Crystal, Symmetry, Case, Functional, Result
NaInP2Se3S3, P1, on the lattice of NaAlP2Se3S3, rVV10, lowest zone-center optical phonon frequency (negative if imaginary) 37.38 cm-1
WF3, C2/m, -, rVV10, lowest zone-center optical phonon frequency (negative if imaginary) 174.7 cm-1
HfW2Si6, C222, -, GGA-PBEsol, lowest zone-center optical phonon frequency (negative if imaginary) 120.0 cm-1; λep 0.377; electronic MFP λe (T = 300 K) 7.261 nm
K2Li2ThO4, C2/m, "-2.25% biaxial strain in the (001) plane, other dimensions held", r²SCAN, lowest zone-center optical phonon frequency (negative if imaginary) 86.07 cm-1; mean electronic dielectric constant ε∞ 3.058; directionally averaged long-wavelength refractive index 1.749
Ba2AgMg, Amm2, -, SevenNet-l3i5 (machine-learned potential), lowest zone-center optical phonon frequency (negative if imaginary) 40.43 cm-1
ordered In0.4Sc0.6N, C2/m, on the lattice of Y2Sc3N5, PET-MAD-S 1.6 (machine-learned potential), lowest zone-center optical phonon frequency (negative if imaginary) 113.9 cm-1
Ge2BiSbSe5, R3m, -, rVV10, lowest zone-center optical phonon frequency (negative if imaginary) 23.90 cm-1
KLiZnTe2, I-4m2, -, PET-OMAD-S (machine-learned potential), "lowest zone-center optical phonon frequency (negative if imaginary) 70.05 cm-1; mean κ_lat (T = 300 K) 1.104 W/(m·K); in-plane (⊥ c) lattice thermal conductivity at 300 K 1.349 W/(m·K); c-axis lattice thermal conductivity at 300 K 0.614 W/(m·K); mean phonon thermal conductivity κph at 300 K, excluding phonon-isotope scattering 1.128 W/(m·K)"